crystal  space group  case  functional  specific surface energy [J/m2]
ScFeSi  P4/nmm, No. 129  (100) surface, 9.7 Å thick film  PBEsol  2.23